DFT results

Ba2Bi2O5 (space group P2_1/c, no. 14) was studied in DFT-r2SCAN, where its average distance between Bi and its 4 nearest neighbours equals 2.217 angstrom. Within DFT-r2SCAN, Ir4Bi3SbP4 (space group P1, no. 1) is found to have an average distance between Bi and its 4 nearest neighbours of 2.737 angstrom.